r2SCAN+rVV10 predicts that EtOH adsorbed on Ru(0001), with a quarter layer of O in hcp hollows (2×2) (coverage 0.99 per nm², intact) (remark: not checked against measurements) has a binding energy to the surface (negative if bound) of -1.23 eV.
DFT (LDA) predicts that t-phase HfO$_{2}$ (P42/nmc) doped with 3.12% Al (cation-site basis) and 1.56% F (anion-site basis) (stress-free, one quasi-random Hf31AlO63F cell) (remark: not checked against measurements; the tetragonal cell is distorted, and is tetragonal only on average) has a theoretical E$_{gap}$ (counting any defect levels) of 4.39 eV.
r2SCAN+rVV10 predicts that TiO$_{2}$ with a rutile-type crystal structure ((100) film at -2% biaxial strain, space group Pnnm, the ideal rutile cell's axes) (remark: this method missed its lab check; r2SCAN+rVV10 missed a lab check of how strain shifts anatase's soft mode; undoped rutile TiO2 comes out much too soft) has a soft-mode frequency along the a axis of 124 cm^-1, a b-axis soft-mode frequency of 150 cm^-1, a soft-mode frequency ω$_{s}$ in the c direction of 160 cm^-1, a Δε$_{soft}$/ε$_{ion}$ along a of 0.98, a soft-mode share of the b-axis lattice permittivity of 0.97 and a fractional soft-mode contribution to ε$_{ion}$ along c of 1.
r2SCAN-D4//ωB97X-D3(BJ) predicts that the gas-phase dissociative ionization e⁻ + TiCpCl3 → TiCl3⁺ + Cp + 2 e⁻ (remark: not checked against measurements) has a minimum energy thermochemically required for the reaction at 0 K of 11.88 eV.
a collision-limit estimate on PBE0-D3(BJ) predicts that the gas-phase reaction Sn(vinyl)Cl3 → SnCl3 + vinyl (remark: not checked against measurements) has a log10 of the upper limit to the high-pressure-limit rate constant (s⁻¹) at 200 °C of -13.6, a log10 of the upper limit to the high-pressure-limit rate constant (s⁻¹) at 300 °C of -7.9 and a log10 of the upper limit to the high-pressure-limit rate constant (s⁻¹) at 400 °C of -3.9.
DFT-r2SCAN predicts that an O atom (neighbours Ga at 1.82 Å (which has 3 O), Zn at 1.89 Å (4 O), In at 2.18 Å (6 O); 3.0 Å from the defect) at an O vacancy holding one H (charge 0; as H on metal; the missing O was bonded to 1 In, 1 Ga and 2 Zn; nearest metals Ga at 1.8 Å, Zn at 2.1 Å, In at 2.4 Å, Zn at 2.5 Å and Ga at 3.5 Å) in amorphous InGaZnO$_{4}$ quenched at 3 K/ps (remark: not checked against measurements; a learned potential made the glass; it may ionize in a larger cell; this form is never the stable one in HSE06) has an A$_{iso}$(¹⁷O) of -45.7 MHz, an oxygen-17 principal hyperfine parameter A of smallest magnitude of -33.3 MHz, a principal ¹⁷O hyperfine coupling constant of intermediate magnitude of -33.8 MHz and a principal ¹⁷O HFCC (largest in magnitude) of -70.0 MHz.
r2SCAN+rVV10 gives polar orthorhombic (Pca21) ZrO$_{2}$ with Sr on 3.12% of the cation sites and compensating vacancies on 1.56% of the O sites ((111) film at +3% biaxial strain, one quasi-random Zr31SrO63 cell) a mean Z* of Sr of 2.62 e, a mean Z* of Zr of 5.34 e and a mean Z* of O of -2.67 e.
DFT-HSE06 gives interstitial Si in zinc-blende InAs in F-43m (with the pure elements as reservoirs) (remark: a lower state may be missing; not checked against measurements) a defect formation energy at mid-gap of 2.24 eV, an energetically most favorable charge state, Fermi level halfway between VBM and CBM of 2 e and an E$_{f}$(q = +2, E$_{F}$ = E$_{VBM}$) of 1.82 eV.
LAK gives TiOsGe in Ima2 (r2SCAN structure, axes c < a < b) an average Fermi velocity of 2.78 ×10⁵ m/s.
ωB97M-V//ωB97X-D3(BJ) predicts that the gas-phase dissociative ionization e⁻ + NMe2Pr → CH2NMe2⁺ + C2H5 + 2 e⁻ (parent molecule: N,N-dimethylpropylamine) has a minimum energy thermochemically required for the reaction at 0 K of 8.85 eV.
DD-PBE0 gives a peroxy linkage formed by self-trapped holes (charge state +2) in an amorphous oxide of In and Zn in the atomic ratio 1:5 (on atoms within a few Å of an O site at the top of the valence band, originally bonded to Zn at 1.94 Å, Zn at 1.99 Å, Zn at 2.03 Å, Zn at 2.06 Å) (remark: a learned potential made the glass; not checked against measurements, and a related check on crystals missed; one site in one model; includes a lasting rearrangement of the glass) a trap depth E$_{c}$ − E$_{t}$ (0/2+) of 1.93 eV and a trap level E$_{t}$ − E$_{v}$ (0/2+) of 0.97 eV.
optB88-vdW//r2SCAN+rVV10 predicts that the reaction butanal → C4H7O* + H* (by C-H scission) on bare C54-TiSi2(001) (1.57 nm² cell) (remark: not checked against measurements; other bonds change too; the slab has a lower form) has a reaction energy before product desorption, relative to the separated reactants, with the surface annealed of -1.97 eV.
HSE06-D3(BJ)//r2SCAN+rVV10 with a ωB97M-V cluster correction predicts that the etch step (*Si)2(*SiH)SiH + HCl(g) → (*Si)2SiHCl + *SiH2 (HCl breaking the Si-Si dimer bond; biaxially strained by -2%) on H-Si(100) surface (2×1, 1 H on each dimer atom) (1.14 nm² cell) (remark: not checked against measurements) has a pre-reaction adsorption energy (negative = favorable) of -0.15 eV and a product energy minus the sum of the isolated reactant energies of -0.97 eV.
r2SCAN-D4//ωB97X-D3(BJ) predicts that the gas-phase dissociative ionization e⁻ + SiF2(SMe) → SiF(SMe) + F⁺ + 2 e⁻ (remark: not checked against measurements) has a minimum energy thermochemically required for the reaction at 0 K of 22.38 eV.
one-shot HSE06 on r2SCAN+rVV10 orbitals and geometries predicts that a free-standing (010) slab of nonpolar orthorhombic (Pbcn) ZrO$_{2}$ with 5 cation layers (indexed on a 5.0 × 5.6 × 5.2 Å cell, bare) (remark: not checked against measurements; the Pbcn crystal isn't quite a minimum; it may have no barrier to the lower form; only metastable; the k-mesh can miss a band edge) has a χ (from bulk CBM, face with higher E$_{vac}$) of -0.39 eV and an electron affinity χ of the lower-E$_{vac}$ face, referenced to the bulk conduction band minimum of -0.42 eV.
rev-vdW-DF2 predicts that the band of the Si-O stretch of O bonded to Hf and Si (mixed with the antisymmetric Hf-O stretch of O bonded to Hf and Si; Si-O stretch of OH bonded to Si; the lower in wavenumber of 2 such; one mode per cell) at the reacting site after the step O-H* + O-HfCl3* → (O)2HfCl2* + HCl (earlier: HfCl4 binds at O-H and loses Cl as HCl) on amorphous SiO2 with 4.1 OH per nm² (1.5 nm² cell) (remark: one small patch, and a learned potential made the glass; the product may have lower forms) has an average length of the stretching bonds of 1.629 Å.
DFT (LDA) predicts that aluminum- and silicon-doped Pca2_1 HfO$_{2}$ with the two dopants on 6.25% and 3.12% of the cation sites respectively and 1.56% of the O sites vacant for charge compensation (stress-free, one quasi-random Hf29Al2SiO63 cell, uniform polarization reversal with oxygen crossing the cation planes, through Pbcm) (remark: not checked against measurements) has a ferroelectric switching barrier of 178.2 meV per formula unit, an energy offset of the reversed-polarization state from the starting state, without dopant migration of 23.8 meV per formula unit and a ferroelectric polarization P$_{s}$ along c, half of the total reversal 2P_s of 78.8 μC/cm2.
r2SCAN ΔSCF predicts that an O atom (of a hydroxyl; neighbours Zn at 2.02 Å (which has 4 O), Zn at 2.13 Å (5 O), In at 2.24 Å (6 O); H at 0.982 Å; 0.98 Å from the defect) at interstitial H (charge +1; as a hydroxyl; nearest metals Zn at 2.3 Å, In at 2.6 Å, In at 2.6 Å, Zn at 2.6 Å and In at 2.9 Å) in amorphous InZnO_x (In/Zn = 2/1) (remark: a learned potential made the glass; without the cell's charged background, about 0.2 eV higher per unit of positive charge) has an O 1s binding energy relative to the average for oxygen in the defect-free film of 1.66 eV.
DFT-r2SCAN gives B on Al's site next to interstitial H in wurtzite AlN in P63mc (charge -1, Cs symmetry, local vibrational mode: the 2nd highest of 5, a bend or wag of H across its bond to B) a harmonic vibrational frequency of 1678 cm^-1 and a harmonic frequency with the defect's H replaced by D of 1210 cm^-1.
r2SCAN+rVV10 predicts that a free-standing (101)-oriented film of polar orthorhombic HfO$_{2}$ (Pmn21, 4 cation layers thick) (indexed on a 3.4 × 5.1 × 3.8 Å cell, bare, faces named by its polarization as cut) (remark: not checked against measurements; the film left that phase as it relaxed, and what it became depends on the search) has a surface excess stress per side of the slab, parallel to the 5.09 Å cell axis (negative if compressive) of 2.71 N/m, a half the slab's total excess 2D stress perpendicular to the 5.09 Å lattice vector (tensile positive) of 3.06 N/m and a magnitude of the excess shear stress per face along the 5.09 Å cell edge of 5.74 N/m.
ωB97M-V//ωB97X-D3(BJ) gives the reaction MnF(g) + e⁻ → Mn⁺(g) + F⁻(g) + e⁻ (remark: not checked against measurements) a minimum energy thermochemically required for the reaction at 0 K of 8.63 eV.
DFT (LDA) predicts that Hf$_{0.5}$Zr$_{0.5}$O$_{2}$:(La,Nb) in the polar Pca2₁ phase, on 12.5% and 12.5% of cation sites respectively (stress-free, one quasi-random Hf12Zr12La4Nb4O64 cell, single domain, axis 1 the long one and 3 along the polarization as counted from fluorite) (remark: not checked against measurements; linear only in small strains) has an elastic tensor component C$_{44}$ of 80 GPa, an elastic tensor component C$_{55}$ of 74 GPa and an elastic tensor component C$_{66}$ of 113 GPa.
rev-vdW-DF2 gives the surface reaction Mo(OH)Cl$_{4}$_ads → MoCl$_{4}$_ads + OH_ads over Mo(111) (remark: this method missed its lab check; the path may rise further; only an estimate, as no saddle converged; further bonds break past the saddle; the top lies below the separated reactants or products) an E$_{a}$ from the adsorbed reactant of 0.01 eV.
r2SCAN+rVV10 gives the reaction Si-CH3 + H2O → Si-OH + CH4 of one molecule with one Si-CH3 bond in organosilicate glass (SiCOH) with one methyl group to each Si (modelled as Si22C22O33H66) (at one 1.83 Å bond picked for a low product, with the attacked Si bonded to 3 O and 1 C, and the leaving C to 3 H and 1 Si at angles of 108°, 111° and 113° to the bond, at the transition state) (remark: the glass is a bond-switching model) a Bader charge on the attacked Si atom of 3.20 e, an atoms-in-molecules (AIM) net charge of the leaving carbon of -0.70 e, a QTAIM charge of the molecule's O atom of -1.36 e and a Bader charge of the transferred hydrogen of 0.46 e.